{"formula": "Pt3Si4(112) surface", "sg": "C2/m", "xc": "DFT-r2SCAN", "remark": "perhaps lowered by a distortion", "surface formation energy [J/m^2]": 1.1}
{"formula": "AgZn2AlSe4", "sg": "I-42m", "case": "(110) surface", "xc": "DFT-r2SCAN", "surface formation energy [J/m^2]": 0.4}
{"formula": "Pd2Au3In3(031) surface", "sg": "Pbam", "xc": "r2SCAN+rVV10", "surface formation energy [J/m^2]": 1.1}
{"formula": "EuIrSi3(112) surface", "sg": "I4mm", "xc": "DFT-r2SCAN", "surface formation energy [J/m^2]": 1.4}
{"formula": "Ti3Co5(201) surface", "sg": "Cmmm", "xc": "DFT-r2SCAN", "surface formation energy [J/m^2]": 2.5}
{"formula": "Tc5Si3(101) surface", "sg": "I4/mcm", "xc": "DFT-r2SCAN", "surface formation energy [J/m^2]": 2.1}
{"formula": "chalcopyrite cadmium germanium phosphide(102) surface", "sg": "I-42d", "xc": "DFT-r2SCAN", "surface formation energy [J/m^2]": 0.7}
{"formula": "SmTh3N4", "sg": "Pm-3m", "case": "(100) surface", "xc": "DFT-r2SCAN", "surface formation energy [J/m^2]": 1.2}
{"formula": "Sr6ZrO8", "sg": "Fm-3m", "case": "(111) surface", "xc": "DFT-r2SCAN", "surface formation energy [J/m^2]": 1.2}
{"formula": "TiW2Si6(100) surface", "sg": "C222", "xc": "DFT-r2SCAN", "surface formation energy [J/m^2]": 2.1}
{"formula": "Ga2BiSb(101) surface", "sg": "I-42d", "xc": "DFT-PBEsol", "surface formation energy [J/m^2]": 0.5}
{"formula": "In3AlO6(21-31) surface", "sg": "R-3", "xc": "DFT-r2SCAN", "remark": "may be polar", "surface formation energy [J/m^2]": 1.3}